First-principles data

When Fr$_{3}$Ag$_{3}$Bi$_{2}$ in R-3m is calculated with r2SCAN+rVV10 shifted to the HSE06 gap, the real part of the refractive index at 589 nm with the electric field perpendicular to c is 4.05 and the refractive index n in the crystallographic c direction at λ = 589 nm is 4.45.

When Na$_{2}$NiRh$_{2}$S$_{6}$ in C2/m is calculated with r2SCAN shifted to the HSE06 gap, the refractive index at 589 nm nearly normal to the ab plane is 2.21, the refractive index for 589 nm light polarised parallel to the b-axis is 3.76 and the real part of the refractive index at 589 nm with the electric field 4° off the a axis is 4.52.

When KBa$_{2}$ReO$_{6}$ in P2$_{1}$/c is calculated with r2SCAN shifted to the HSE06 gap, the principal refractive index at 589 nm (axis inclined 9° to c) is 2.16, the refractive index for 589 nm light polarised parallel to the b-axis is 2.18 and the principal refractive index at 589 nm (axis close to the bc-plane normal) is 2.18.

When Ba$_{4}$Ga$_{4}$SnSe$_{12}$ in P-42$_{1}$c is calculated with r2SCAN+rVV10 shifted to the HSE06 gap, the real part of the refractive index at 589 nm with the electric field perpendicular to c is 2.62 and the refractive index n in the crystallographic c direction at λ = 589 nm is 2.72.

We ran r2SCAN shifted to the HSE06 gap on K$_{2}$Ag(CO$_{3}$)$_{2}$ in C2/m and found that its refractive index for 589 nm light polarised parallel to the b-axis is 1.89, its real part of the refractive index at 589 nm with the electric field 4° off the a axis is 1.64 and its refractive index at 589 nm nearly normal to the ab plane is 1.88.

We ran r2SCAN+rVV10 shifted to the HSE06 gap on Tl$_{3}$Y$_{3}$NpS$_{8}$ in R-3m and found that its real part of the refractive index at 589 nm with the electric field perpendicular to c is 2.60 and its refractive index n in the crystallographic c direction at λ = 589 nm is 2.59.

When CuV3(PO4)6 in R3 is calculated with r2SCAN shifted to the HSE06 gap, the real part of the refractive index at 589 nm with the electric field perpendicular to c is 2.57 and the refractive index n in the crystallographic c direction at λ = 589 nm is 2.55.

When NaSc(SO4)2 in #12 is calculated with r2SCAN shifted to the HSE06 gap, the refractive index for 589 nm light polarised parallel to the b-axis is 1.62, the real part of the refractive index at 589 nm with the electric field 39° off the a axis is 1.62 and the principal refractive index at 589 nm (axis inclined 39° to c) is 1.63. Experimentally, NaSc(SO4)2 (β) has a refractive index of 1.569 (single crystal, at 589 nm, greatest principal value).

We ran r2SCAN+U shifted to the HSE06 gap on MnAlF5 in Immm and found that its index of refraction for a-polarized light (589 nm) is 1.43, its refractive index for 589 nm light polarised parallel to the b-axis is 1.41 and its refractive index n in the crystallographic c direction at λ = 589 nm is 1.42.

When Ba$_{2}$GaAsO in P2$_{1}$/m is calculated with r2SCAN+rVV10 shifted to the HSE06 gap, the index of refraction at 589 nm for light polarized perpendicular to the ab-plane is 2.57, the refractive index for 589 nm light polarised parallel to the b-axis is 3.60 and the index of refraction for a-polarized light (589 nm) is 3.12.

We ran r2SCAN shifted to the HSE06 gap on Bi$_{6}$MgNb$_{3}$O$_{18}$ in P1 and found that its principal refractive index at 589 nm (axis inclined 30° to c) is 2.47, its 589 nm refractive index along an indicatrix axis inclined at 12° to b is 2.61 and its real part of the refractive index at 589 nm with the electric field 21° off the a axis is 2.81.

We ran r2SCAN shifted to the HSE06 gap on Ca3Zn(SeO3)4 in I41/a and found that its real part of the refractive index at 589 nm with the electric field perpendicular to c is 1.77 and its refractive index n in the crystallographic c direction at λ = 589 nm is 1.76.